Gd2Ti2O7 (Fd-3m), Eu substituting for Gd, 1 in 8 by HSEsol (remark: doubtful) -> theoretical width of the largest electronic gap close to E_F 3.353 eV [experiment: undoped Gd2Ti2O7 (cubic pyrochlore, Fd-3m): band gap = 3.5 eV]
orthorhombic Li5ReN4 (#59), Tc-on-Re substitution, 1-in-4 replacement by r2SCAN -> theoretical width of the largest electronic gap close to E_F 2.981 eV, theoretical E_LUMO − E_HOMO 2.981 eV
Cs4RuO4 (I4/m), S substituting for O, 1 in 16 by HSE06 (remark: not the ground state) -> theoretical width of the largest electronic gap close to E_F 1.940 eV, theoretical E_LUMO − E_HOMO 1.940 eV, total magnetic moment per cell 8 Bohr magnetons, largest atomic spin magnetic moment 1.190 Bohr magnetons
monoclinic SrWO4 (#15), Zr-on-Sr substitution, 1-in-4 replacement by PBEsol (remark: doubtful: the moment doesn't fit the electron count, so bands are partly filled on this k-mesh) -> theoretical width of the largest electronic gap close to E_F 2.970 eV, theoretical E_LUMO − E_HOMO 0.000 eV